{"compound": "Co-for-Si substitution at the CSL interface of tetragonal WSi2(110) and TiN(111) (Ti-terminated)", "system": "one solute atom per 0.71 nm², matched at 4:9 surface cells, rotated by 0.2°, TiN strained by 1.2% and 0.4%", "method": "DFT-r2SCAN", "remark": "not checked against measurements; an idealized interface, with no sites tried inside the TiN; may not be fully relaxed; the conductor would break within itself first", "surface segregation energy of a substitutional solute from bulk WSi2 onto the WSi2 fracture surface (< 0 when bound) [eV]": -1.43}